Simulation summary

| Crystal | Space group | System | Method | Extinction ratio of the wire grid at 193 nm [dB] | Transmission of the wire grid at 193 nm [%] |
|---|---|---|---|---|---|
| normal spinel magnesium aluminum oxide | - | - | Meep, on r2SCAN with the gap of HSE06 | 0.0 | 96 |
| hexagonal Ni₃In | #194 | gap: HSE06, wavelength: 193, period: 100, width: 30, height: 150 | Meep, on r2SCAN | 16.2 | 27 |
| tetragonal MgCuAs | #129 | - | Meep, on r2SCAN with the gap of HSE06 | 20.3 | 35 |
| cubic boron monoarsenide | - | gap: G0W0, wavelength: 193, period: 100, width: 30, height: 150 | Meep, on r2SCAN+U+rVV10 with the gap of G0W0 from r2SCAN | 31.0 | 33 |
| MnV2O5 | Cmcm | - | Meep, on r2SCAN+U with the gap of HSE06 | 16.3 | 41 |
| monoclinic Tb₅S₇ | #12 | - | Meep, on r2SCAN+rVV10 | 29.5 | 27 |
| Fe8Co2Si | C2/m | - | Meep, on r2SCAN | 15.0 | 26 |
| monoclinic KTlSe | #11 | - | Meep, on r2SCAN with the gap of HSE06 | 12.5 | 24 |